Computed values

formula  symmetry  theory  result
monoclinic Ta5ZrN6  C2/m, No. 12  MACE-MPA-0 (machine-learned potential)  G_H 80.18 GPa; E_VRH 220.0 GPa; Poisson's ratio (Voigt–Reuss–Hill average) 0.372; polycrystalline longitudinal elastic wave velocity v_l 5.457 km s⁻¹; transverse elastic wave velocity in the polycrystal 2.465 km s⁻¹; Debye characteristic temperature from elastic data 368.5 K
orthorhombic MoHfN2  Pmmn, No. 59  MACE-MPA-0 (machine-learned potential)  atomic volume 10.9 Å³ per atom